Simulation summary

Compound & Space group & Functional & Incompressibility [GPa] \\
\hline
SrBeF4 & P2_1/c & r2SCAN meta-GGA & 60 \\
Sc6Mg5Ge & Cmmm & r2SCAN meta-GGA & 56 \\
Na3OsO5 & P3_121 & r2SCAN meta-GGA & 50 \\
SrPd4As2 & Cmmm & r2SCAN meta-GGA & 83 \\